First-principles data

We ran DFT-r2SCAN on MgV3O4 (space group I4/mmm) and found that its shear modulus μ is 100 GPa and its Young's modulus of elasticity is 256 GPa.